r²SCAN+rVV10, from the optical spectrum predicts that PdTe3Se2 [P-3m1] has a free-carrier plasma energy of 4.79 eV.
r²SCAN+rVV10, from the optical spectrum predicts that BaHg2Tl6 [P4/mmm] has a free-carrier plasma energy of 4.84 eV.
PBEsol, from the optical spectrum gives CaZn2Ga2 [I4/mmm] (wavelength: 633, thickness: 10) a free-carrier plasma energy of 6.37 eV.
r²SCAN+rVV10, from the optical spectrum gives ZrReRuAl [F-43m] a free-carrier plasma energy of 5.28 eV.
r²SCAN, from the optical spectrum gives BaSb2Po5 [P4/mmm] a free-carrier plasma energy of 7.75 eV.
r²SCAN, from the optical spectrum predicts that TaBr2F [C2/m] has a free-carrier plasma energy of 1.69 eV.
r²SCAN, from the optical spectrum predicts that LiCaPb [P-6m2] has a free-carrier plasma energy of 2.60 eV.
r²SCAN+rVV10, from the optical spectrum gives RbScI3 [P63/mmc] a free-carrier plasma energy of 1.73 eV.
r²SCAN+rVV10, from the optical spectrum gives CsCuI4 [Cm] a free-carrier plasma energy of 3.67 eV.
PBEsol, from the optical spectrum gives PdPb [Pm-3m] (wavelength: 800, thickness: 10) a free-carrier plasma energy of 7.22 eV.
r²SCAN, from the optical spectrum gives Hf3AlC2 MAX phase a free-carrier plasma energy of 3.70 eV.
r²SCAN+rVV10, from the optical spectrum predicts that Li2Bi [Cmcm] has a free-carrier plasma energy of 4.90 eV.
r²SCAN, from the optical spectrum predicts that Ta2Se3 [P2_1/m] has a free-carrier plasma energy of 2.04 eV.
PBEsol, from the optical spectrum gives Mg2Ag2In [R3m] (wavelength: 300, thickness: 10) a free-carrier plasma energy of 6.41 eV.
PBEsol, from the optical spectrum gives LiSn [Pm-3m] (wavelength: 800, thickness: 10) a free-carrier plasma energy of 9.27 eV.
r²SCAN, from the optical spectrum gives Mg2Pt2Sn [P3m1] a free-carrier plasma energy of 6.08 eV.